Computed values

Cl1 H3 K2 Pd1 (Amm2)
functional: hybrid DFT (HSE06)
mean atomic volume: 20 Å^3/atom

Sb4 Sc5 Te1 (I4/m)
functional: DFT (r2SCAN)
mean atomic volume: 26 Å^3/atom